Simulation summary

When cesium iridium sulfide (CsIrS2) (space group R-3m) is calculated with HSE06 hybrid DFT, the theoretical lowest direct band-gap energy E_dir is 2.502 eV.

When MgNaAgSnS4 (space group I-4) (+0.8% [001] uniaxial strain) is calculated with DFT (PBEsol), the theoretical lowest direct band-gap energy E_dir is 1.339 eV.